We ran DFT-r2SCAN on IrNi₂Ca₂ (C2/c) and found that its Re ε_r at 633 nm wavelength is -1.8 and its ε_2 at 633 nm is 17.